DFT (r2SCAN) run on B₂PAs (#115), pressurized to 16 GPa finished: change in volume = -8.296 %